## c-Si, substitutional Zn dopant complexed with C in an interstitial position, charge -1, spin 1/2, about C2v symmetry, nucleus: Si with 4 Si at 2.37 to 2.46 Å, 3.84 Å from the atom with the most spin, mean of 2 alike
PBEsol on HSE06 geometries results
remark: a lower, rearranged state exists
net spin on the atom (in its Voronoi cell): 0.004 electrons